Relaxed structures from a DFT study of P at the coincidence interface of Cu(111) with Ti-terminated TiN(111)

They can include metastable forms and reference structures, such as a clean host or a free molecule. Learned potentials proposed many of the starting structures, and made any amorphous part.

A periodic cell (Cu83N27PTi36), relaxed in r2SCAN with the first 30 atoms held:
147
Lattice="7.5849 4.3791 0 -7.5849 4.3791 0 0 0 24.2582" pbc="T T T"
N 0.834 1.48 19.421
N -1.695 2.94 19.379
N 3.362 2.94 19.379
N -4.223 4.399 19.422
N 0.834 4.399 19.422
N 5.89 4.399 19.422
N -1.695 5.859 19.421
N 3.362 5.859 19.421
N 0.834 7.319 19.379
Ti -2.522 1.507 20.564
Ti 2.535 1.507 20.564
Ti -0.041 2.94 20.564
Ti 5.016 2.94 20.564
Ti -2.522 4.372 20.564
Ti 2.535 4.372 20.564
Ti 0.006 5.886 20.564
Ti 2.488 7.319 20.564
Ti 0.006 8.751 20.564
Cu -0.501 0.865 22.843
Cu -4.088 2.943 22.843
Cu -1.695 2.94 22.771
Cu 0.969 2.943 22.843
Cu 3.362 2.94 22.771
Cu -5.552 5.01 22.843
Cu -0.495 5.01 22.843
Cu 4.561 5.01 22.843
Cu -3.029 5.244 22.843
Cu 2.027 5.244 22.843
Cu -1.56 7.322 22.843
Cu 0.834 7.319 22.771
Cu -2.937 2.189 0.653
Cu -0.421 2.241 0.652
Cu 2.121 2.189 0.652
Cu -6.781 4.392 0.652
Cu -4.222 4.4 0.657
Cu -1.724 4.392 0.653
Cu 0.834 4.401 0.657
Cu 3.334 4.392 0.654
Cu 5.89 4.4 0.657
Cu -2.95 6.62 0.653
Cu -0.408 6.568 0.652
Cu 2.106 6.619 0.653
Cu -1.686 1.485 2.716
Cu 0.837 1.481 2.707
Cu -5.488 3.677 2.717
Cu -2.96 3.668 2.719
Cu -0.429 3.677 2.718
Cu 2.096 3.667 2.717
Cu 4.626 3.676 2.719
Cu -4.215 5.862 2.718
Cu -1.691 5.86 2.706
Cu 0.841 5.864 2.719
Cu 3.365 5.86 2.707
Cu -0.433 8.048 2.718
Cu -0.426 0.753 4.776
Cu -4.219 2.942 4.773
Cu -1.687 2.945 4.78
Cu 0.837 2.944 4.777
Cu 3.364 2.942 4.782
Cu -5.481 5.135 4.777
Cu -2.948 5.132 4.776
Cu -0.426 5.14 4.777
Cu 2.105 5.135 4.772
Cu 4.629 5.135 4.771
Cu -1.696 7.318 4.777
Cu 0.836 7.328 4.781
Cu -2.951 2.218 6.833
Cu -0.425 2.206 6.839
Cu 2.096 2.223 6.84
Cu -6.735 4.41 6.84
Cu -4.198 4.394 6.829
Cu -1.666 4.401 6.845
Cu 0.841 4.428 6.83
Cu 3.369 4.402 6.835
Cu 5.876 4.395 6.829
Cu -2.966 6.577 6.846
Cu -0.433 6.616 6.846
Cu 2.101 6.596 6.833
Cu -1.737 1.493 8.904
P 0.841 1.482 8.898
Cu -5.465 3.63 8.904
Cu -0.399 3.62 8.917
Cu 4.642 3.635 8.901
Cu -2.924 3.705 8.902
Cu 2.135 3.714 8.906
Cu -4.275 5.871 8.919
Cu -1.689 5.864 8.902
Cu 0.8 5.876 8.902
Cu 3.368 5.866 8.887
Cu -0.394 8.104 8.919
Cu -0.496 0.889 10.987
Cu -4.108 2.945 10.961
Cu 0.985 2.937 10.983
Cu -5.568 5.01 10.982
Cu -0.489 5.023 10.97
Cu 4.57 5.038 10.958
Cu -3.017 5.245 10.975
Cu 2.049 5.235 10.963
Cu -1.565 7.324 10.972
Cu -1.715 2.962 11.087
Cu 3.392 2.955 11.087
Cu 0.832 7.294 11.088
Ti -2.518 1.504 13.255
Ti 2.539 1.506 13.264
Ti -0.041 2.938 13.264
Ti 5.02 2.934 13.269
Ti -2.519 4.372 13.27
Ti 2.534 4.368 13.256
Ti 0.006 5.884 13.269
Ti 2.49 7.319 13.256
Ti 0.008 8.746 13.265
N -0.845 1.468 14.42
N -3.389 2.936 14.419
N 1.666 2.937 14.42
N -5.902 4.407 14.42
N -0.846 4.407 14.425
N 4.21 4.407 14.418
N -3.373 5.848 14.426
N 1.684 5.848 14.419
N -0.862 7.316 14.426
Ti 0.835 1.478 15.642
Ti -1.694 2.937 15.647
Ti 3.362 2.939 15.647
Ti -4.223 4.397 15.641
Ti 0.836 4.397 15.64
Ti 5.892 4.399 15.64
Ti -1.693 5.857 15.645
Ti 3.363 5.857 15.638
Ti 0.836 7.318 15.647
N -0.009 0.019 16.914
N -2.537 1.479 16.913
N 2.52 1.479 16.914
N -5.065 2.938 16.913
N -0.009 2.939 16.914
N 5.048 2.939 16.914
N -2.537 4.398 16.915
N 2.519 4.399 16.913
N -0.007 5.858 16.914
Ti -0.85 1.475 18.185
Ti -3.385 2.939 18.185
Ti 1.672 2.939 18.185
Ti -5.906 4.403 18.185
Ti -0.85 4.402 18.186
Ti 4.207 4.403 18.184
Ti -3.379 5.854 18.186
Ti 1.679 5.854 18.185
Ti -0.857 7.319 18.186

A slab (Cu84N27PTi36, net moment 4 μB), relaxed in r2SCAN with the first 30 atoms held:
148
Lattice="7.5849 4.3791 0 -7.5849 4.3791 0 0 0 34.93" pbc="T T F"
N -1.696 2.94 12.618
N 3.361 2.94 12.618
N 0.833 7.319 12.618
N 0.833 1.48 12.66
N -4.224 4.399 12.66
N 0.833 4.399 12.66
N 5.889 4.399 12.66
N -1.696 5.859 12.66
N 3.361 5.859 12.66
Ti -2.523 1.507 13.802
Ti 2.534 1.507 13.802
Ti -0.041 2.94 13.802
Ti 5.015 2.94 13.802
Ti -2.523 4.372 13.802
Ti 2.534 4.372 13.802
Ti 0.006 5.886 13.802
Ti 2.487 7.319 13.802
Ti 0.006 8.751 13.802
Cu -1.696 2.94 16.009
Cu 3.361 2.94 16.009
Cu 0.833 7.319 16.009
Cu -0.502 0.866 16.082
Cu -4.089 2.943 16.082
Cu 0.968 2.943 16.082
Cu -5.553 5.011 16.082
Cu -0.496 5.011 16.082
Cu 4.561 5.011 16.082
Cu -3.03 5.244 16.082
Cu 2.026 5.245 16.082
Cu -1.56 7.322 16.082
P -1.693 2.934 4.709
Ti -0.007 0.015 6.497
Ti -2.531 1.492 6.479
Ti 2.519 1.482 6.514
Ti -5.073 2.939 6.498
Ti -0.024 2.94 6.479
Ti 5.044 2.939 6.514
Ti -2.531 4.386 6.479
Ti 2.52 4.397 6.515
Ti -0.007 5.864 6.498
N -0.851 1.477 7.65
N -3.384 2.94 7.649
N -0.851 4.402 7.649
N 1.695 2.939 7.661
N -5.911 4.396 7.656
N 4.195 4.383 7.661
N -3.39 5.875 7.661
N 1.674 5.861 7.657
N -0.85 7.319 7.657
Ti 0.834 1.483 8.88
Ti -1.695 2.939 8.867
Ti 3.361 2.939 8.883
Ti -4.222 4.402 8.879
Ti 0.834 4.396 8.88
Ti 5.886 4.399 8.88
Ti -1.699 5.858 8.88
Ti 3.363 5.857 8.88
Ti 0.833 7.318 8.879
N -0.011 0.021 10.148
N -2.538 1.48 10.149
N -5.065 2.94 10.148
N -0.011 2.94 10.149
N -2.538 4.399 10.149
N -0.011 5.858 10.148
N 2.518 1.479 10.152
N 5.047 2.94 10.153
N 2.518 4.4 10.152
Ti -0.851 1.477 11.423
Ti -3.385 2.94 11.422
Ti 1.671 2.94 11.425
Ti -5.907 4.403 11.422
Ti -0.851 4.403 11.422
Ti 4.206 4.403 11.425
Ti -3.379 5.856 11.426
Ti 1.677 5.856 11.422
Ti -0.857 7.319 11.422
Cu -2.936 2.189 18.154
Cu -0.421 2.24 18.154
Cu 2.12 2.189 18.154
Cu -6.779 4.392 18.155
Cu -4.222 4.401 18.158
Cu -1.722 4.392 18.155
Cu 0.835 4.401 18.158
Cu 3.334 4.393 18.154
Cu 5.892 4.401 18.158
Cu -2.949 6.619 18.154
Cu -0.408 6.569 18.154
Cu 2.108 6.619 18.154
Cu -1.688 1.482 20.222
Cu 0.836 1.48 20.215
Cu -5.488 3.675 20.222
Cu -2.961 3.666 20.223
Cu -0.431 3.675 20.222
Cu 2.095 3.666 20.223
Cu 4.625 3.675 20.222
Cu -4.216 5.861 20.222
Cu -1.693 5.859 20.215
Cu 0.84 5.861 20.222
Cu 3.364 5.859 20.215
Cu -0.433 8.045 20.223
Cu -0.429 0.751 22.286
Cu -4.223 2.94 22.286
Cu -1.694 2.941 22.286
Cu 0.834 2.94 22.286
Cu 3.363 2.941 22.286
Cu -5.486 5.131 22.285
Cu -2.957 5.13 22.286
Cu -0.43 5.131 22.285
Cu 2.1 5.13 22.286
Cu 4.627 5.131 22.285
Cu -1.695 7.319 22.286
Cu 0.834 7.32 22.286
Cu -2.956 2.212 24.351
Cu -0.427 2.212 24.352
Cu 2.101 2.212 24.351
Cu -6.748 4.401 24.352
Cu -4.22 4.402 24.351
Cu -1.691 4.401 24.352
Cu 0.837 4.402 24.351
Cu 3.365 4.401 24.351
Cu 5.893 4.402 24.351
Cu -2.955 6.591 24.352
Cu -0.427 6.591 24.351
Cu 2.101 6.591 24.352
Cu -1.688 1.484 26.411
Cu 0.84 1.484 26.41
Cu -5.481 3.673 26.411
Cu -2.953 3.674 26.411
Cu -0.424 3.673 26.411
Cu 2.104 3.674 26.411
Cu 4.632 3.673 26.411
Cu -4.217 5.864 26.411
Cu -1.688 5.863 26.41
Cu 0.84 5.864 26.411
Cu 3.369 5.863 26.41
Cu -0.425 8.053 26.411
Cu -0.425 0.754 28.452
Cu -4.217 2.943 28.452
Cu -1.689 2.944 28.453
Cu 0.839 2.943 28.452
Cu 3.368 2.944 28.453
Cu -5.481 5.133 28.452
Cu -2.953 5.133 28.452
Cu -0.425 5.133 28.452
Cu 2.104 5.133 28.452
Cu 4.632 5.133 28.452
Cu -1.689 7.323 28.452
Cu 0.839 7.323 28.453

A slab (Cu84N27PTi36, net moment 4.1 μB), relaxed in r2SCAN with the first 30 atoms held:
148
Lattice="7.5849 4.3791 0 -7.5849 4.3791 0 0 0 34.93" pbc="T T F"
N -1.696 2.94 12.618
N 3.361 2.94 12.618
N 0.833 7.319 12.618
N 0.833 1.48 12.66
N -4.224 4.399 12.66
N 0.833 4.399 12.66
N 5.889 4.399 12.66
N -1.696 5.859 12.66
N 3.361 5.859 12.66
Ti -2.523 1.507 13.802
Ti 2.534 1.507 13.802
Ti -0.041 2.94 13.802
Ti 5.015 2.94 13.802
Ti -2.523 4.372 13.802
Ti 2.534 4.372 13.802
Ti 0.006 5.886 13.802
Ti 2.487 7.319 13.802
Ti 0.006 8.751 13.802
Cu -1.696 2.94 16.009
Cu 3.361 2.94 16.009
Cu 0.833 7.319 16.009
Cu -0.502 0.866 16.082
Cu -4.089 2.943 16.082
Cu 0.968 2.943 16.082
Cu -5.553 5.011 16.082
Cu -0.496 5.011 16.082
Cu 4.561 5.011 16.082
Cu -3.03 5.244 16.082
Cu 2.026 5.245 16.082
Cu -1.56 7.322 16.082
P 0.805 1.479 4.709
Ti 0 0.03 6.48
Ti -2.541 1.48 6.495
Ti 2.502 1.48 6.477
Ti -5.064 2.934 6.499
Ti -0.001 2.928 6.481
Ti 5.047 2.938 6.513
Ti -2.537 4.4 6.513
Ti 2.522 4.404 6.499
Ti -0.013 5.859 6.516
N 1.679 2.943 7.649
N -5.906 4.396 7.649
N -0.856 1.48 7.65
N -3.382 2.936 7.655
N -0.863 4.416 7.662
N 4.203 4.402 7.655
N -3.364 5.859 7.659
N 1.678 5.859 7.658
N -0.863 7.302 7.662
Ti 0.833 1.479 8.863
Ti -1.694 2.942 8.884
Ti 3.362 2.936 8.883
Ti -4.223 4.402 8.879
Ti 0.83 4.398 8.88
Ti 5.891 4.396 8.88
Ti -1.697 5.859 8.88
Ti 3.362 5.859 8.874
Ti 0.83 7.319 8.885
N -0.01 0.02 10.149
N -2.535 1.48 10.148
N 2.519 1.48 10.149
N -5.068 2.941 10.148
N -0.011 2.939 10.149
N 2.518 4.397 10.148
N 5.045 2.941 10.152
N -2.539 4.397 10.152
N -0.008 5.859 10.152
Ti -0.849 1.476 11.423
Ti -3.387 2.939 11.421
Ti 1.67 2.938 11.422
Ti -5.908 4.405 11.422
Ti -0.851 4.405 11.425
Ti 4.206 4.405 11.421
Ti -3.378 5.855 11.425
Ti 1.679 5.855 11.422
Ti -0.858 7.318 11.425
Cu -2.936 2.19 18.154
Cu -0.421 2.241 18.154
Cu 2.121 2.189 18.154
Cu -6.779 4.393 18.155
Cu -4.222 4.401 18.159
Cu -1.722 4.393 18.155
Cu 0.835 4.401 18.159
Cu 3.334 4.393 18.154
Cu 5.891 4.401 18.159
Cu -2.949 6.62 18.154
Cu -0.408 6.569 18.154
Cu 2.107 6.62 18.154
Cu -1.688 1.482 20.222
Cu 0.836 1.48 20.215
Cu -5.488 3.675 20.222
Cu -2.961 3.666 20.223
Cu -0.431 3.675 20.222
Cu 2.095 3.667 20.223
Cu 4.625 3.675 20.222
Cu -4.216 5.861 20.222
Cu -1.693 5.859 20.215
Cu 0.84 5.861 20.222
Cu 3.364 5.859 20.215
Cu -0.433 8.046 20.223
Cu -0.429 0.751 22.286
Cu -4.223 2.94 22.286
Cu -1.694 2.941 22.286
Cu 0.834 2.94 22.286
Cu 3.363 2.941 22.286
Cu -5.486 5.131 22.285
Cu -2.957 5.13 22.286
Cu -0.43 5.131 22.285
Cu 2.1 5.13 22.286
Cu 4.627 5.131 22.285
Cu -1.695 7.319 22.286
Cu 0.834 7.32 22.286
Cu -2.956 2.213 24.352
Cu -0.427 2.212 24.352
Cu 2.101 2.213 24.352
Cu -6.748 4.402 24.352
Cu -4.22 4.402 24.351
Cu -1.691 4.402 24.352
Cu 0.836 4.402 24.351
Cu 3.365 4.402 24.352
Cu 5.893 4.402 24.351
Cu -2.955 6.591 24.352
Cu -0.427 6.592 24.351
Cu 2.101 6.591 24.352
Cu -1.688 1.485 26.411
Cu 0.84 1.484 26.41
Cu -5.481 3.674 26.411
Cu -2.953 3.674 26.411
Cu -0.424 3.674 26.411
Cu 2.104 3.674 26.411
Cu 4.632 3.674 26.411
Cu -4.217 5.864 26.411
Cu -1.688 5.863 26.41
Cu 0.84 5.864 26.411
Cu 3.369 5.863 26.41
Cu -0.425 8.053 26.411
Cu -0.425 0.754 28.452
Cu -4.217 2.944 28.452
Cu -1.689 2.944 28.453
Cu 0.839 2.944 28.452
Cu 3.368 2.944 28.453
Cu -5.481 5.133 28.452
Cu -2.953 5.134 28.452
Cu -0.425 5.133 28.452
Cu 2.104 5.134 28.452
Cu 4.632 5.133 28.453
Cu -1.689 7.323 28.452
Cu 0.839 7.323 28.453

A slab (Cu83N27PTi36, net moment 5.6 μB), relaxed in r2SCAN with the first 30 atoms held:
147
Lattice="7.5849 4.3791 0 -7.5849 4.3791 0 0 0 34.93" pbc="T T F"
N -1.696 2.94 12.618
N 3.361 2.94 12.618
N 0.833 7.319 12.618
N 0.833 1.48 12.66
N -4.224 4.399 12.66
N 0.833 4.399 12.66
N 5.889 4.399 12.66
N -1.696 5.859 12.66
N 3.361 5.859 12.66
Ti -2.523 1.507 13.802
Ti 2.534 1.507 13.802
Ti -0.041 2.94 13.802
Ti 5.015 2.94 13.802
Ti -2.523 4.372 13.802
Ti 2.534 4.372 13.802
Ti 0.006 5.886 13.802
Ti 2.487 7.319 13.802
Ti 0.006 8.751 13.802
Cu -1.696 2.94 16.009
Cu 3.361 2.94 16.009
Cu 0.833 7.319 16.009
Cu -0.502 0.866 16.082
Cu -4.089 2.943 16.082
Cu 0.968 2.943 16.082
Cu -5.553 5.011 16.082
Cu -0.496 5.011 16.082
Cu 4.561 5.011 16.082
Cu -3.03 5.244 16.082
Cu 2.026 5.245 16.082
Cu -1.56 7.322 16.082
Ti -0.01 0.02 6.502
Ti -2.538 1.48 6.502
Ti 2.518 1.48 6.502
Ti -5.067 2.94 6.502
Ti -0.01 2.939 6.502
Ti 5.046 2.94 6.502
Ti -2.538 4.399 6.502
Ti 2.518 4.399 6.502
Ti -0.01 5.859 6.502
N -0.853 1.48 7.655
N -3.381 2.939 7.655
N 1.676 2.939 7.655
N -5.909 4.399 7.655
N -0.853 4.399 7.655
N 4.204 4.399 7.655
N -3.381 5.859 7.655
N 1.675 5.859 7.655
N -0.853 7.319 7.655
Ti 0.833 1.48 8.877
Ti -1.696 2.939 8.881
Ti 3.361 2.939 8.881
Ti -4.224 4.399 8.877
Ti 0.833 4.399 8.877
Ti 5.889 4.399 8.877
Ti -1.696 5.859 8.877
Ti 3.361 5.859 8.877
Ti 0.833 7.319 8.881
N -0.01 0.02 10.15
N -2.538 1.48 10.149
N 2.519 1.48 10.149
N -5.067 2.94 10.15
N -0.011 2.94 10.15
N 5.046 2.94 10.15
N -2.538 4.399 10.15
N 2.518 4.399 10.15
N -0.01 5.86 10.15
Ti -0.851 1.476 11.425
Ti -3.386 2.939 11.424
Ti 1.671 2.939 11.424
Ti -5.907 4.404 11.424
Ti -0.851 4.404 11.424
Ti 4.206 4.404 11.424
Ti -3.379 5.855 11.424
Ti 1.678 5.855 11.425
Ti -0.858 7.319 11.424
Cu -2.936 2.189 18.155
Cu -0.42 2.239 18.155
Cu 2.12 2.19 18.154
Cu -6.781 4.391 18.154
Cu -4.224 4.403 18.159
Cu -1.723 4.393 18.155
Cu 0.837 4.402 18.159
Cu 3.335 4.392 18.154
Cu 5.891 4.398 18.159
Cu -2.95 6.618 18.154
Cu -0.408 6.567 18.153
Cu 2.108 6.62 18.154
Cu -1.688 1.478 20.218
Cu 0.836 1.479 20.215
Cu -5.491 3.676 20.224
Cu -2.964 3.667 20.218
Cu -0.429 3.677 20.218
Cu 2.099 3.667 20.224
Cu 4.625 3.671 20.224
Cu -4.219 5.862 20.224
Cu -1.693 5.86 20.215
Cu 0.843 5.863 20.223
Cu 3.363 5.858 20.215
Cu -0.433 8.042 20.224
Cu -0.425 0.749 22.282
Cu -4.222 2.942 22.282
Cu -1.69 2.943 22.27
Cu 0.84 2.942 22.282
Cu 3.366 2.943 22.29
Cu -5.483 5.132 22.293
Cu -2.956 5.134 22.282
Cu -0.424 5.135 22.281
Cu 2.102 5.131 22.294
Cu 4.63 5.13 22.282
Cu -1.691 7.32 22.293
Cu 0.838 7.322 22.29
Cu -2.958 2.21 24.334
Cu -0.424 2.209 24.334
Cu -1.691 4.404 24.333
Cu 2.106 2.21 24.356
Cu -6.746 4.398 24.356
Cu -4.215 4.398 24.361
Cu 0.831 4.398 24.361
Cu 3.363 4.397 24.357
Cu 5.893 4.407 24.361
Cu -2.956 6.593 24.357
Cu -0.426 6.595 24.356
Cu 2.097 6.59 24.357
Cu -1.689 1.501 26.404
Cu 0.85 1.474 26.398
Cu -5.469 3.661 26.422
Cu -2.938 3.664 26.404
Cu -0.442 3.662 26.402
Cu 2.089 3.663 26.421
Cu 4.629 3.688 26.422
Cu -4.204 5.856 26.423
Cu -1.69 5.875 26.398
Cu 0.823 5.855 26.422
Cu 3.355 5.854 26.397
Cu -0.424 8.066 26.422
Cu -5.483 5.132 28.446
Cu 2.104 5.132 28.442
Cu -1.689 7.32 28.445
Cu -0.433 0.773 28.47
Cu -4.194 2.94 28.469
P -1.691 2.942 28.474
Cu 0.814 2.938 28.468
Cu 3.367 2.942 28.459
Cu -2.94 5.115 28.47
Cu -0.441 5.112 28.468
Cu 4.642 5.153 28.469
Cu 0.839 7.321 28.459

A slab (Cu83N27PTi36, net moment 4 μB), relaxed in r2SCAN with the first 30 atoms held:
147
Lattice="7.5849 4.3791 0 -7.5849 4.3791 0 0 0 34.93" pbc="T T F"
N -1.696 2.94 12.618
N 3.361 2.94 12.618
N 0.833 7.319 12.618
N 0.833 1.48 12.66
N -4.224 4.399 12.66
N 0.833 4.399 12.66
N 5.889 4.399 12.66
N -1.696 5.859 12.66
N 3.361 5.859 12.66
Ti -2.523 1.507 13.802
Ti 2.534 1.507 13.802
Ti -0.041 2.94 13.802
Ti 5.015 2.94 13.802
Ti -2.523 4.372 13.802
Ti 2.534 4.372 13.802
Ti 0.006 5.886 13.802
Ti 2.487 7.319 13.802
Ti 0.006 8.751 13.802
Cu -1.696 2.94 16.009
Cu 3.361 2.94 16.009
Cu 0.833 7.319 16.009
Cu -0.502 0.866 16.082
Cu -4.089 2.943 16.082
Cu 0.968 2.943 16.082
Cu -5.553 5.011 16.082
Cu -0.496 5.011 16.082
Cu 4.561 5.011 16.082
Cu -3.03 5.244 16.082
Cu 2.026 5.245 16.082
Cu -1.56 7.322 16.082
P -1.696 2.937 4.709
Ti -0.007 0.015 6.498
Ti -2.531 1.492 6.479
Ti 2.519 1.482 6.514
Ti -5.072 2.939 6.498
Ti -0.025 2.94 6.479
Ti 5.044 2.94 6.515
Ti -2.531 4.387 6.479
Ti 2.519 4.397 6.515
Ti -0.007 5.864 6.498
N -0.851 1.477 7.649
N -3.384 2.939 7.649
N -0.851 4.402 7.649
N 1.694 2.939 7.661
N -5.911 4.396 7.656
N 4.194 4.383 7.661
N -3.39 5.875 7.661
N 1.674 5.862 7.657
N -0.85 7.319 7.657
Ti 0.834 1.483 8.88
Ti -1.695 2.939 8.867
Ti 3.361 2.939 8.883
Ti -4.222 4.402 8.88
Ti 0.834 4.396 8.88
Ti 5.886 4.4 8.88
Ti -1.699 5.858 8.88
Ti 3.363 5.857 8.88
Ti 0.833 7.318 8.879
N -0.011 0.021 10.148
N -2.538 1.48 10.149
N -5.065 2.94 10.148
N -0.011 2.94 10.149
N -2.538 4.399 10.149
N -0.011 5.858 10.148
N 2.518 1.479 10.152
N 5.047 2.94 10.152
N 2.518 4.4 10.152
Ti -0.851 1.477 11.423
Ti -3.385 2.94 11.422
Ti 1.671 2.94 11.425
Ti -5.908 4.403 11.422
Ti -0.851 4.403 11.422
Ti 4.206 4.403 11.425
Ti -3.379 5.856 11.426
Ti 1.677 5.856 11.422
Ti -0.857 7.319 11.422
Cu -2.937 2.189 18.155
Cu -0.422 2.24 18.155
Cu 2.12 2.188 18.154
Cu -6.779 4.392 18.154
Cu -4.222 4.4 18.158
Cu -1.723 4.392 18.155
Cu 0.834 4.4 18.159
Cu 3.333 4.392 18.154
Cu 5.891 4.4 18.159
Cu -2.95 6.62 18.153
Cu -0.409 6.569 18.154
Cu 2.106 6.619 18.154
Cu -1.689 1.482 20.224
Cu 0.835 1.479 20.216
Cu -5.488 3.674 20.222
Cu -2.961 3.666 20.225
Cu -0.433 3.674 20.224
Cu 2.094 3.664 20.222
Cu 4.624 3.676 20.221
Cu -4.215 5.86 20.221
Cu -1.693 5.859 20.216
Cu 0.838 5.861 20.221
Cu 3.363 5.858 20.215
Cu -0.433 8.047 20.222
Cu -0.428 0.752 22.288
Cu -4.223 2.937 22.287
Cu -1.695 2.94 22.293
Cu 0.832 2.938 22.287
Cu 3.362 2.94 22.283
Cu -5.484 5.129 22.281
Cu -2.956 5.13 22.288
Cu -0.432 5.13 22.287
Cu 2.096 5.128 22.282
Cu 4.625 5.132 22.287
Cu -1.695 7.321 22.282
Cu 0.834 7.319 22.283
Cu 2.102 2.208 24.346
Cu -6.744 4.403 24.347
Cu -4.213 4.398 24.349
Cu 3.362 4.402 24.347
Cu 5.893 4.41 24.349
Cu -2.952 6.593 24.347
Cu -0.43 6.594 24.346
Cu 2.1 6.587 24.347
Cu -2.953 2.214 24.361
Cu -0.429 2.213 24.361
Cu -1.691 4.399 24.361
Cu 0.83 4.398 24.35
Cu -1.689 1.507 26.446
Cu 0.83 1.487 26.407
Cu -5.479 3.673 26.397
Cu -2.934 3.662 26.446
Cu -0.445 3.661 26.445
Cu 2.1 3.674 26.397
Cu 4.633 3.674 26.397
Cu -4.218 5.859 26.397
Cu -1.69 5.852 26.407
Cu 0.838 5.859 26.397
Cu 3.376 5.867 26.407
Cu -0.429 8.054 26.397
Cu -0.413 0.732 28.419
Cu -4.243 2.941 28.417
Cu 0.862 2.94 28.417
Cu -5.48 5.13 28.446
Cu 2.099 5.13 28.445
Cu 4.617 5.111 28.418
Cu -2.966 5.154 28.419
Cu -0.416 5.154 28.418
Cu -1.691 7.324 28.446
Cu 3.366 2.942 28.453
Cu 0.837 7.321 28.453
